DFT results

Crystal  Symmetry  System  Method  d_NN(F–Sc) at q = +1 [Å]  off-center displacement of F (charge state +1) [Å]  d_NN(F–Sc) at q = 0 [Å]  off-center displacement of F (charge state 0) [Å]  d_NN(F–Sc) at q = -1 [Å]  off-center displacement of F (charge state -1) [Å]
cubic Sc2O3  Ia-3  F on O's site  HSE06  2.18  0.06  2.19  0.06  2.10  0.27